{"formula": "low-density amorphous InGaZnO₄ (4.75 g/cm³)", "case": "O atom (bonded to 2 Ga and 1 Zn at 1.81 to 1.99 Å), defect-free, quenched sample 6", "xc": "HSE06 on r2SCAN geometries", "remark": "such values missed their lab check; a learned potential made the glass", "quadrupole coupling C_Q of ¹⁷O [MHz]": 5.05}